Simulation summary

Sc2GaN3 (space group P-3m1, trigonal), keeping the Sc2AlN3 lattice by GW (G0W0@PBEsol) → theoretical min. direct gap 2.939 eV